Simulation summary

## reaction AlH3(N(CH3)3)* → AlH3* + N(CH3)3* on Mo(110) precovered with 3.6 N(CH3)2 per nm², 1.12 nm² cell
r2SCAN+rVV10//rev-vdW-DF2 results
remark: the same calculation in rev-vdW-DF2 missed its lab check on clean surfaces' barriers; the layer rearranges into a higher form than its reference, and a lower one may exist; no saddle, and the path may rise further
energy of the proposed path's top relative to the gas-phase reactant: -0.82 eV